Computed values

detailed balance with unit sticking on rev-vdW-DF2 run on SiH2F2 adsorbed on Ru/Si-terminated CsCl-type RuSi(110) (remark: this method missed its lab check on binding energies; some starts fell apart, so it may be short-lived) finished: log₁₀ of the desorption rate coefficient in s⁻¹ at 200 °C = 0.0, log₁₀ of the desorption rate coefficient in s⁻¹ at 300 °C = 2.9, log₁₀ of the desorption rate coefficient in s⁻¹ at 400 °C = 4.9
RPBE//r2SCAN+rVV10 run on otherwise H-covered Si(110), reaction SiH4(g) → SiH3* + H* (dissociative adsorption; SiH3 goes to the Ge atom and H to the Si atom) at two bonded surface atoms (bare Si and bare Ge), 1.25 nm² cell (remark: not checked against measurements) finished: E_ads before reaction (negative = bound) = 0.17 eV, energy change on going from the separated reactants to the product = -1.30 eV
HSE06 on r2SCAN geometries run on amorphous 2:1:2 indium-gallium-zinc oxide, In atom (bonded to 5 O; to 6 O without the defect; 3.20 Å from the defect) at an O vacancy holding one H (charge -1; as H on metal; the missing O was bonded to 2 Ga and 1 Zn; nearest metals Zn at 1.7 Å, Ga at 1.8 Å, Ga at 2.6 Å, Zn at 2.9 Å and In at 3.2 Å) (remark: such values missed their lab check, which had only other elements; a learned potential made the glass; it may ionize in a larger cell; metals trap two of the electrons, and in HSE06 such forms are almost never as stable as charge +1; includes a lasting rearrangement of the glass) finished: ¹¹⁵In quadrupole coupling C_Q (eQV_zz/h) = 215 MHz
r2SCAN+rVV10//rev-vdW-DF2 run on the reaction I2* → 2 I* on Si-terminated tetragonal MoSi2(112) (remark: not checked against measurements) finished: ΔE of reaction with adsorbates at infinite separation = -2.11 eV
PBEsol + non-self-consistent spin-orbit coupling on rescaled r2SCAN geometries run on Mo (Im-3m), free-standing 1.01 nm diameter [100] nanowire, 16 atoms per repeat, 300 K, current along the wire (remark: not checked against measurements) finished: conductance in the ballistic limit = 13.5 G₀, ballistic conductance per unit cross-sectional area = 1.34 ×10¹⁵ S/m², (G_bal/A)/(G_bal/A)_bulk = 1.03, conductivity relative to bulk at the same constant relaxation time = 0.630
r2SCAN+rVV10 run on a single Ir adatom at a close-packed step of Cu(100) (remark: this method missed its lab check on metal adatoms; the adatom is metastable, as it's lower once it enters or rearranges the surface) finished: E_ads at the step foot (vs. free atom, negative = bound) = -5.709 eV
r2SCAN run on beta-Si₃N₄ (P6₃/m, hexagonal), interstitial Ta atom (Taᵢ) (remark: the spin is unsure; a lower state may be missing) finished: number of singly occupied orbitals in the +4 charge state = 1, number of singly occupied orbitals in the +3 charge state = 2, number of singly occupied orbitals in the +2 charge state = 3, number of singly occupied orbitals in the +1 charge state = 2, number of singly occupied orbitals in the 0 charge state = 1, number of singly occupied orbitals in the -1 charge state = 0.0
DD-r2SCAN run on alpha-quartz SiO₂, Mg-Sn pair (Mg(Si)–Sn(Si)), total magnetization (μB): 1 for q = -1, 0 for q = -2, metastable minimum for q = -2 (remark: such values missed their lab check) finished: classical (Franck-Condon) emission energy for radiative electron capture at charge -1 = 3.64 eV, Franck-Condon photoionization energy for electron release from charge -2 = 6.85 eV, vertical PL energy, valence band hole captured by the defect at q = -2 = 3.73 eV, vertical optical transition energy for hole ionization at q = -1 = 6.94 eV
CCSD(T)//ωB97X-D3(BJ) run on the gas-phase dissociative ionization e⁻ + CF3OCHF2 → CHF2O + CF3⁺ + 2 e⁻, parent molecule: difluoromethyl trifluoromethyl ether finished: E_th (thermochemical, 0 K) = 13.54 eV
rev-vdW-DF2 on r2SCAN+rVV10 geometries run on one Pt adatom on unsupported graphene with one missing C atom, under 6% biaxial tension (remark: not checked against measurements; leaving the opening costs more) finished: ΔE‡ for passage through the sheet, relative to the landing site = 1.02 eV
r2SCAN run on InGaZnO₄ (P2/m, monoclinic), Hf-vacancy pair (Hf(In)–V(Zn)), Ga and Zn ordered in rows, charge -1, on the In site with 6 O at 2.17 to 2.23 Å, atom: O with 1 Hf at 1.99 Å and 2 In at 2.10 to 2.11 Å, 2.0 Å from the defect finished: net Bader charge on O in the ground state = -1.24 e, Bader charge difference Δq of O (defective minus pristine crystal) = 0.04 e
HSE06 on r2SCAN geometries run on GaAs (F-43m) with Bi on 6.25% of the As sites (1.4×10²¹ cm⁻³), periodic array of neutral dopants, at the undoped r2SCAN lattice, no spin-orbit coupling (remark: not checked against measurements) finished: change in VBM energy due to doping, with the host atom cores as reference = 0.151 eV, Bloch spectral weight of the VB edge = 92 %, atom-projected weight of Bi at the valence band edge E_V = 11 %, doping-induced conduction band edge shift (aligned at the host cores) = 0.041 eV, retained spectral weight at the conduction band minimum (CBM) = 93 %, CBM weight on Bi = 1.9 %
transition-state theory on HSE06-D3(BJ)//r2SCAN+rVV10 run on a-Al₂O₃ with a surface OH coverage of 7.2 per nm², reaction O-H* + Hf(NMe2)4 → O-Hf(NMe2)3* + HNMe2 (Hf(NMe2)4 = tetrakis(dimethylamido)hafnium) at a full inhibitor layer of bis(dimethylamino)dimethylsilane (bound by SiMe2(NMe2)2 + H* → SiC4H12N* + C2H7N; 1.8 per nm²), less one molecule per cell,, 1.11 nm² surface unit cell, gas-phase pressure of 10 Pa (remark: not checked against measurements; crowded by its periodic images; one patch of a glass that a learned potential made; other bonds change too; the slab has a lower form; with estimated vibrations) finished: log10 of the site-normalized net reaction rate in s⁻¹ at 150 °C, with competing channels neglected = 4.1, log10 of the site-normalized net reaction rate in s⁻¹ at 250 °C, with competing channels neglected = 4.1, log10 of the site-normalized net reaction rate in s⁻¹ at 350 °C, with competing channels neglected = 4.0
LAK on r2SCAN geometries run on 3C-SiC (F-43m) with B on 3.12% of the Si sites (1.5×10²¹ cm⁻³), periodic array of neutral dopants, at the undoped r2SCAN lattice, no spin-orbit coupling (remark: not checked against measurements) finished: penetration of the Fermi level into the valence band of the impurity-free host with as many holes in a uniform negative background = 0.162 eV
ωB97M-V/C-PCM//B3LYP-D4 run on aqueous oxidation of the Si-H bond of Si(OH)-H on an edge of a ten-atom cage cut from silicon and capped with H, as on a (100) face (a cluster model of silicon) by HO2⁻, 1 M etchant, +3 explicit H2O, multi-step oxidation (remark: this method missed its lab check; probably too high, as this functional overestimates saddles with a long O-O bond) finished: largest free energy barrier at 25 °C measured from the reactants or any preceding minimum = 61.2 kJ/mol, per-bond log10 TST rate (rate in s⁻¹) for 1 M etchant at T = 25 °C = 2.1
HSE06 run on C (Fd-3m), Ag on C's site finished: spectral width of the emission at room temperature (h⁺ capture, initial q = -1) = 0.29 eV